Simulation summary

Gallium-site tantalum (TaGa) (site 2 of 2) in 3R-GaSe (1 of 14 replaced) was studied in rVV10, where its substitution energy E_sub equals 2.53 eV.